r²SCAN+rVV10 gives the (101̄0) hexagonal CuGaMn surface (P6̄2m) (14.1 Å thin film) a theoretical band gap of 0.00 eV.

TASK predicts that orthorhombic Cu₄GeMg₂S₄Se₄Si (Amm2) has a theoretical band gap of 1.54 eV.

HSE06 gives Se incorporated on the As sublattice (Se_As) (site 1 of 3) in rhombohedral Al₆As₇Ga (R3) (1/28 substitution) a theoretical widest gap near the Fermi level of 2.023 eV and a theoretical gap between filled and empty levels of 0.000 eV.

r²SCAN gives orthorhombic Ag₁₀MgSc (Imm2) a mean distance from Mg to its 12 nearest neighbours of 2.914 Å.

LDA gives Sr2CuOsO6 (I4/m) a theoretical band gap of 0.00 eV.

HSE06 predicts that Si incorporated on the P sublattice (Si_P) in a sheet of MgPSe₃ (dopant: Si, 7.14%) (remark: doubtful) has a work function of 6.58 eV.

PBEsol gives tetragonal Fe₂NpSi₂ (I4/mmm) a density of states within about 0.4 eV of the Fermi level of 1.742 states/eV per atom, a spin polarisation near the Fermi level of 63.47 % and a largest spin moment on one atom of 3.066 μB.

rMS-RPBEl predicts that B8 aluminum monophosphide has a density of states within about 0.4 eV of the Fermi level of 0.154 states/eV per atom.

PBEsol predicts that tetragonal Cs₂LaO₆Ru (I4/mmm) has a volume of 15.9 Å³ per atom.

r²SCAN gives neutral H in an interstitial position (Hᵢ) in tetragonal IrSi₃Th (I4mm) (-2% biaxial strain in the (001) plane of the ordered structure, 25-atom supercell) a density of states within about 0.4 eV of the Fermi level of 0.340 states/eV per atom.

HSEsol predicts that the (112̄0) rhombohedral AuFeO₆Sr₂ surface (R3̄) (11.2 Å thin film) (remark: not the ground state) has a largest spin moment on one atom of 3.460 μB.

r²SCAN predicts that triclinic C₁₆N₈H₄₈Br₃Cl (P1) has an electron effective mass of 1.09 electron masses.